Computed values

Within r2SCAN meta-GGA, the (112) surface plane of tetragonal CoIr3 (space group I4/mmm, #139) (terminated by CoIr3 over CoIr3) is found to have a workfunction of 5.3 eV.
Within r2SCAN meta-GGA, the (100) surface of Ta6SnSb (space group Pm-3) (ending in Ta2Sb over Ta) is found to have a workfunction of 4.1 eV.
Within r2SCAN meta-GGA, the (10-11) surface plane of 3R-calcium disilicide (space group R-3m, #166) (terminated by Si over Ca) is found to have a workfunction of 4.1 eV.
Within r2SCAN meta-GGA, the (100) surface plane of orthorhombic Ba2IrPtIn4 (space group Amm2, #38) (terminated by half a layer of In over BaPt) is found to have a workfunction of 3.3 eV.
Within r2SCAN meta-GGA, the (110) surface of CrNbN (space group P4/nmm) (ending in CrNbN over CrNbN) is found to have a workfunction of 3.9 eV.
The (101) surface plane of tetragonal Sc4SiSe3 (space group I4/mmm, #139) (terminated by half a layer of ScSe over ScSe and ScSi) was studied in r2SCAN meta-GGA, where its workfunction equals 3.1 eV.
Within r2SCAN meta-GGA, the (010) surface plane of orthorhombic La5Ti5O17 (space group Pnnm, #58) (terminated by O over LaO) is found to have a workfunction of 3.3 eV.
Within r2SCAN meta-GGA, the (0001) surface plane of hexagonal Fe6Al2B (space group P-62m, #189) (terminated by Fe3Al2 over Fe3B) is found to have a workfunction of 4.1 eV.
Within r2SCAN meta-GGA, the (20-1) surface plane of monoclinic Zr5NbC5 (space group C2/m, #12) (terminated by Zr3C2 over Zr) is found to have a workfunction of 3.4 eV.
Within r2SCAN meta-GGA, the (001) surface plane of monoclinic Ti4Ta2C5 (space group C2/m, #12) (terminated by half a layer of C over Ti2Ta) is found to have a workfunction of 5.1 eV.
Within r2SCAN meta-GGA, the (101) surface of Ca2Mn3CuGe4 (space group P-4m2) (ending in half a plane of Ca over 2 Mn) is found to have a workfunction of 2.8 eV.
Within r2SCAN meta-GGA, the (100) surface plane of tetragonal ordered W0.5Mo2.5Al (space group P-4m2, #115) (terminated by half a layer of Mo over WMoAl) is found to have a workfunction of 4.4 eV.
The (001) surface plane of tetragonal SrPdGe2Si (space group I4mm, #107) (terminated by half a layer of Sr over Si) was studied in r2SCAN meta-GGA, where its workfunction equals 2.8 eV.
The (111) surface plane of cubic Li3Au (space group Fm-3m, #225) (terminated by half a layer of Li over Li and Au) was studied in r2SCAN meta-GGA, where its workfunction equals 2.8 eV.
The (100) surface plane of cubic HfRh (space group Pm-3m, #221) (terminated by half a layer of Rh over Hf) was studied in r2SCAN meta-GGA, where its workfunction equals 4.2 eV.
Within r2SCAN meta-GGA, the (311) surface plane of cubic NdNi4Cd (space group F-43m, #216) (terminated by half a layer of Ni over Cd) is found to have a workfunction of 4.0 eV.